MgCl2 on HfS2 (antiparallel heterobilayer, AbC AcB → AbC BaC sliding) (stacking written from the bottom layer up, anion sites capitalized, lattice mismatch fully accommodated by strain) was studied in DFT-LDA (remark: not checked against measurements), where its maximum lateral shear stress between the layers, starting from AbC AcB stacking equals 307 MPa.

Within DFT-LDA, a bilayer of GaSe-type GaInS2 (S-In-Ga-S from the bottom) on SnSe2 sliding from AbC AccA to AbC BaaB stacking (stacking written from the bottom layer up, anion sites capitalized, lattice mismatch fully accommodated by strain) (remark: not checked against measurements) is found to have a peak τ along the sliding path out of AbC AccA stacking of 331 MPa.

Within DFT-LDA, monolayer MgCl2 on monolayer ZrS2 (parallel, AbC AbC → AbC BcA sliding) (stacking written from the bottom layer up, anion sites capitalized, lattice mismatch fully accommodated by strain) (remark: not checked against measurements) is found to have a maximum lateral shear stress between the layers, starting from AbC AbC stacking of 329 MPa.

Within rev-vdW-DF2, an antiparallel heterostructure with PtS2 as the upper layer and GaS as the lower layer, going from AbbA BaC to AbbA CbA stacking by sliding (stacking written from the bottom layer up, anion sites capitalized, lattice mismatch fully accommodated by strain) (remark: not checked against measurements) is found to have a peak interlayer shear stress (out of AbbA CbA stacking) of 475 MPa.